First-principles data

We ran PBEsol ΔSCF on r2SCAN+rVV10 geometries on a Cl atom (in Cl2OV; bonded to V, and to Hf of the surface) of the adsorbed product of the step O-H* + VOCl3 → O-VOCl2* + HCl on hydroxylated (-111) surface of monoclinic HfO2 with 2.3 terminal and 2.3 bridging OH groups per nm² (θ = 0.76 nm⁻²) (remark: its lab check passed, but had no case like this; the product may have lower forms) and found that its core-level Cl 2p3/2 binding energy (from the vacuum level of the adsorbate-free surface, calibrated to one measured line) is 203.82 eV.